Computed values

BSe in Fmm2 / HSE06 / optical absorption threshold at 10 per micron: 4.212 eV / reflectivity at 589 nm: 20.20 % / refractive index at 589 nm: 2.633 / k at 589 nm: 0.000 / refractive index at 193 nm: 4.311 / k at 193 nm: 2.244
Al8Pt4IrAg in P2/m / optPBE-vdW / calculated band gap: 0.00 eV